Computed values

r2SCAN predicts that Ca2Ni3RhSi4 (P-4m2, No. 115) has a NN Ni–Si separation of 2.33 angstrom, a NN Rh–Si separation of 2.37 angstrom and a NN Ca–Ni separation of 3.00 angstrom.
r2SCAN predicts that NbSbO5 (C2/c, No. 15) has a C11 of 515 GPa, a C12 of 60.9 GPa, a C13 of 131 GPa, a C22 of 411 GPa, a C23 of 127 GPa and a C33 of 307 GPa.
r2SCAN predicts that Ba2Ag4InSn3 (P-4m2) has a NN Ag–Sn separation of 2.78 angstrom, a NN Ag–In separation of 2.86 angstrom and a NN Ba–Sn separation of 3.67 angstrom.
r2SCAN with spin–orbit coupling predicts that ordered Mg0.5Cd0.5S (P4/mmm, No. 123) has an Eg (r2SCAN+SOC) of 0.73 eV.